Simulation summary

Within GGA-PBEsol, Ca2Mg2CdO5 in Immm, no. 71 is found to have an average distance from Ca to its 6 nearest neighbors of 2.317 Å. Li8SrCaB4O12 in P2/m, no. 10 was studied in GGA-PBE, where its average distance from Ca to its 6 nearest neighbors equals 2.390 Å and its average distance from Sr to its 6 nearest neighbors equals 2.494 Å. Within r2SCAN meta-GGA, CaCdBi4O12 in Pm, no. 6 is found to have an average distance from Ca to its 6 nearest neighbors of 2.373 Å and an average distance from Cd to its 6 nearest neighbors of 2.356 Å. CaMgO4 in P21/c was studied in GGA-PBEsol, where its average distance from Ca to its 6 nearest neighbors equals 2.326 Å.